{"formula": "stannite-type Cu2ZnGeSe4", "case": "Re-on-Cu substitution (Re_Cu), site fraction 1/8", "xc": "DFT-LDA", "remark": "doubtful: it includes the strain energy of another functional's geometry", "substitution energy [eV]": 3.4}
{"formula": "La2Pd4Ge3Si", "sg": "P-4m2", "case": "neutral vacancy on the La sublattice (V_La), 30-atom host supercell, chemical potentials taken from the elemental phases", "xc": "DFT (PBEsol)", "ΔEf [eV]": 4.6}
{"formula": "Sc3IrO", "sg": "R-3c", "case": "(10-10) surface, 3.5 Å film", "xc": "r2SCAN+D3(BJ)-ATM", "workfunction [eV]": 2.8}
{"formula": "Mg2Zn4Se2S3Te", "sg": "Cm", "xc": "r2SCAN meta-GGA", "volume [Å3/atom]": 23}
{"formula": "La3Mn2Sb3O14", "sg": "R-3m", "xc": "DFT (PBEsol)", "maximum spin magnetic moment on a single atom [μB]": 4.219}
{"formula": "MgZnGa2Al2O8", "sg": "Imm2", "case": "neutral H interstitial, 28-atom cell", "xc": "TASK", "total spin moment ms of the cell [μB]": 1, "maximum spin magnetic moment on a single atom [μB]": 0.342}
{"formula": "MgTi2Pd9", "sg": "P4/mmm", "case": "neutral vacancy on the Ti sublattice (V_Ti), 48-atom host supercell, chemical potentials taken from the elemental phases", "xc": "r2SCAN meta-GGA", "ΔEf [eV]": 4.0}
{"formula": "CaLaO4", "sg": "Cm", "xc": "AM05", "calculated VBM–CBM gap [eV]": 0.0}
{"formula": "hcp Fe", "case": "Al on a lattice site (Al_Fe), site fraction 1/36", "xc": "DFT (PBEsol)", "remark": "doubtful", "near-Fermi-level density of states (DOS, window half-width ≈ 0.4 eV) [states/eV per atom]": 1.209, "electron spin polarization in an energy window around EF [%]": 0.78, "maximum spin magnetic moment on a single atom [μB]": 0.985}
{"formula": "(110) AgAuPdSn surface", "sg": "F-43m", "case": "t_film = 13.8 Å", "xc": "HISS", "near-Fermi-level density of states (DOS, window half-width ≈ 0.2 eV) [states/eV per atom]": 0.260}
{"formula": "Sc5Si6", "sg": "P2/m", "case": "Ti-on-Sc substitution (Ti_Sc) (site 2 of 3), site fraction 1/20", "xc": "r2SCAN meta-GGA", "length of lattice vector a [Å]": 3.698, "unit-cell parameter b [Å]": 3.922, "unit-cell parameter c [Å]": 13.48, "mean dopant–neighbour distance over the 7 closest atoms [Å]": 2.693, "ΔV_atom/V_atom [%]": -0.909}
{"formula": "KNbO3", "sg": "Pm", "xc": "vdW-DF-C09", "calculated max. energy gap near EF [eV]": 1.448, "calculated electronic gap between occupied and empty levels [eV]": 1.448}
{"formula": "MnGaGe", "sg": "P4/nmm", "case": "Bi-on-Ge substitution (Bi_Ge), site fraction 1/8", "xc": "N12", "near-Fermi-level density of states (DOS, window half-width ≈ 0.4 eV) [states/eV per atom]": 0.616, "electron spin polarization in an energy window around EF [%]": -41.28, "total spin moment ms of the cell [μB]": 12.24, "maximum spin magnetic moment on a single atom [μB]": 1.823}
{"formula": "Mg3Zr2", "sg": "R-3m", "xc": "HSE06 hybrid DFT", "calculated VBM–CBM gap [eV]": 0.0}
{"formula": "Ge3Si", "sg": "P3m1", "case": "As substituting for Si (site 1 of 4), 1 in 12", "xc": "r2SCANh", "remark": "doubtful", "total spin moment ms of the cell [μB]": 1}
{"formula": "Sn3GeSi6", "sg": "Cm", "xc": "HSE06 hybrid DFT", "calculated max. energy gap near EF [eV]": 0.414, "calculated electronic gap between occupied and empty levels [eV]": 0.414}